Calculated properties

DFT-r2SCAN predicts that tetragonal Pd12AuSn3 [P4/mmm, tetragonal] has a CIELAB lightness of 83, a CIELAB a* of -1, a CIELAB yellow-blue coordinate b* of 2 and a C* value in CIELAB color space of 2. r²SCAN+rVV10 gives triclinic C16H30Cl4N4O2U [P-1, triclinic] a formation enthalpy of -0.42 eV per atom. DFT-r2SCAN gives Sr2Ag17 [R-3m] an interband imaginary permittivity ε″ at 3 eV of 1.3 and an interband imaginary permittivity ε″ at 5 eV of 4.4. DFT-r2SCAN gives hexagonal MnCoAs [P-62m, hexagonal] a logarithmic volume derivative of the magnetic moment of 0.93 and a hydrostatic bulk modulus of 132 GPa. r²SCAN+rVV10 predicts that tetragonal Y2ZrSb3 [I4/mmm, tetragonal] has an unscreened intraband plasma energy of 3.70 eV, a minimum unscreened plasma energy over polarizations of 3.63 eV, an energy of the lowest plasmon mode of 15.56 eV, a solar absorptance αs (opaque) of 57 %, a daylight transmittance of a 10 nm film of 32 % and a width of the photon-energy range with hyperbolic dispersion of 0.00 eV. DFT-r2SCAN predicts that tetragonal LaNiAgSn2 [P4/nmm, tetragonal] has a first-neighbor distance r(Ni–Sn) of 2.50 Å, a first-neighbor distance r(Ag–Sn) of 2.81 Å and a first-neighbor distance r(La–Sn) of 3.40 Å. DFT-r2SCAN predicts that VRhIr2 [Ama2] has an interband imaginary permittivity ε″ at 3 eV of 34 and an interband imaginary permittivity ε″ at 5 eV of 9.7. DFT-HSE06 predicts that rhombohedral Li8NpSe6 [R-3, rhombohedral] has a calculated E_gap of 2.51 eV. DFT-r2SCAN gives tetragonal Rb2SrSnO4 [I-4, tetragonal] a per-atom electron population of the occupied O(2p) states of 5.2 and a centre of gravity of the occupied O 2p states with respect to the top of the valence band of -0.82 eV. DFT-r2SCAN gives tetragonal NbCuGa2 [P4/mmm, tetragonal] a mean imaginary part of the interband dielectric function from 800 to 2500 nm of 13. r²SCAN+U gives monoclinic Na5Fe3F14 [P21/c, monoclinic] an effective density of states at the valence band edge at room temperature of 1.1e+21 cm⁻³, a valence-band separation Ev1 − Ev2 within the VBM spin channel of 0.00 eV and an energy separation between the spin-up and spin-down valence-band maxima of 0.30 eV. r²SCAN+U+rVV10 predicts that monoclinic MgCrSnCl6 [Cc, monoclinic] has a Cr NQCC (absolute value) of 25.9 MHz, a highest Cr NQR frequency of 13.0 MHz, a principal EFG component Vzz at the Sn site of 4.38 ×10²¹ V/m² and an asymmetry parameter η of the Sn EFG tensor of 0.54. DFT-r2SCAN gives tugtupite (Na4BeAlSi4O12Cl) a C11 of 97.9 GPa, a C12 of 39.1 GPa, a C13 of 44.4 GPa, a C33 of 105 GPa, a C44 of 44.4 GPa and a C66 of 38.1 GPa. r²SCAN+rVV10 gives BaCaTe2 [Pmmn] a B0 of 36 GPa. DFT-r2SCAN predicts that rhombohedral SrPt2Ga [R-3m, rhombohedral] has a per-atom electron population of the occupied Pt(5d) states of 9.1, a normalized first moment of the occupied Pt 5d projected density of states about EF of -3.45 eV, a per-atom electron population of the occupied Ga(4s) states of 1.3, a normalized first moment of the occupied Ga 4s projected density of states about EF of -7.04 eV, a per-atom electron population of the occupied Ga(4p) states of 2.4 and a normalized first moment of the occupied Ga 4p projected density of states about EF of -3.70 eV. DFT-r2SCAN predicts that orthorhombic AuGeS [Amm2, orthorhombic] has a first-neighbor distance r(Ge–S) of 2.33 Å and a first-neighbor distance r(Au–Ge) of 2.48 Å.